When orthorhombic Ta3VRu2 (Cmmm) is calculated with r²SCAN+rVV10, the net moment is 0.0 μB per atom.
We ran r²SCAN+rVV10 on tetragonal CsAuH3 (I4/mmm) and found that its net moment is 0.0 μB per atom.
We ran r²SCAN+rVV10 on cubic elpasolite Cs2KInCl6 and found that its net moment is 0.0 μB per atom.
We ran r²SCAN+rVV10 on hexagonal Ba6RhBi2 (P-62m) and found that its net moment is 0.0 μB per atom.
When beta-CsBiS2 is calculated with r²SCAN+rVV10, the net moment is 0.0 μB per atom.
When hexagonal CaAuSb (P63mc) is calculated with DFT (r2SCAN), the net moment is 0.0 μB per atom.
We ran DFT (r2SCAN) on BiP (P63mc) and found that its net moment is 0.0 μB per atom.
We ran DFT (PBEsol) on PbPtSe (P3121) and found that its net moment is 0.0 μB per atom.